Simulation summary

ferroelectric orthorhombic HfO2, Ti(Hf), defect charge -1, electron spin 1/2, point symmetry ~C1
functional: DD-PBE0 on HSE06 geometries
remark: the electron may be partly the host's own
combined contribution of all hafnium atoms to the net spin magnetisation: 0.02 electrons
combined contribution of all oxygen atoms to the net spin magnetisation: 0.08 electrons
combined contribution of all titanium atoms to the net spin magnetisation: 0.91 electrons

HfSiO4 (I41/amd), N on O's site next to N on O's site, charge -1, spin 1/2, about C1 symmetry
functional: DD-PBE0 on HSE06 geometries
remark: this charge is never the stable one
combined contribution of all hafnium atoms to the net spin magnetisation: -0.01 electrons
combined contribution of all nitrogen atoms to the net spin magnetisation: 0.91 electrons
combined contribution of all oxygen atoms to the net spin magnetisation: 0.08 electrons
combined contribution of all silicon atoms to the net spin magnetisation: 0.01 electrons

HfZrO4 (#7), Ta(Hf)–La(Hf) center, ferroelectric orthorhombic phase with alternating (001) planes of Hf and Zr, q = -1, S = 1/2, near-C1 symmetry
functional: HSE06
combined contribution of all hafnium atoms to the net spin magnetisation: 0.01 electrons
combined contribution of all lanthanum atoms to the net spin magnetisation: 0.01 electrons
combined contribution of all oxygen atoms to the net spin magnetisation: 0.24 electrons
combined contribution of all tantalum atoms to the net spin magnetisation: 0.68 electrons
combined contribution of all zirconium atoms to the net spin magnetisation: 0.07 electrons